Calculated properties

According to GFN1-xTB (tight binding), wurtzite boron monophosphide in #186 has an energy relative to the zinc blende structure of 18.68 meV/atom. At the TPSS level, 6H-SiC in P63mc (remark: doubtful: it includes the strain energy of another functional's geometry) shows an energy relative to the zinc blende structure of -0.52 meV/atom. At the LDA level, 4H-zinc monosulfide (started as P63mc) shows an energy relative to the zinc blende structure of 1.76 meV/atom. According to PET-OMat-S (machine-learned potential), zinc monoselenide in #225 has an energy relative to the zinc blende structure of 309.7 meV/atom.